| Compound | Space group | Method | Magnetic moment [μB per atom] |
|---|---|---|---|
| MgS₂ | Pnnm | r2SCAN | 0.00 |
| CsCuPSe3 | P21/c | r2SCAN | 0.00 |
| AgCsSe | P6₃/mmc | r2SCAN+rVV10 | 0.00 |
| Zn₂LuLiTe₄ | R3m | r2SCAN+rVV10 | 0.00 |
| YPdCu2AuPb | Cm | r2SCAN | 0.00 |
| silicon(IV) oxide | P4₂/nmc | r2SCAN | 0.00 |
| HfRh3B | Pm-3m | r2SCAN | 0.00 |
| chalcopyrite FeAgSe₂ | - | r2SCAN | 0.00 |